DFT results

- Co3InSn2 (No. 191): DFT (r2SCAN) atomic volume 17.2 Å³/atom